Calculated properties

alpha-germanium selenide; r2SCAN+rVV10; highest conduction- or valence-band effective mass m* in any direction: 1.58 mₑ